First-principles data

adsorbed cyclo[CH2CH2CHCHCH] on the Si-terminated NbSi2(10-12) surface | rev-vdW-DF2 | smallest bond length between C of the adsorbate and Nb of the surface: 2.26 angstrom | smallest bond length between C of the adsorbate and Si of the surface: 1.91 angstrom | maximum C–C bond distance in the adsorbate: 1.57 angstrom